Simulation summary

NbTaCa2O4F2 (Pbcm) | r2SCAN meta-GGA | bulk modulus K: 136 GPa
Li2CuAs (F-43m) | r2SCAN meta-GGA | bulk modulus K: 68 GPa
Ga4Pt2Sc (P6_3/mmc) | r2SCAN meta-GGA | bulk modulus K: 126 GPa
GaS (gallium monosulfide) (P2/m) | r2SCAN meta-GGA | bulk modulus K: 34 GPa [experiment: GaS (P63/mmc): bulk modulus 37 GPa]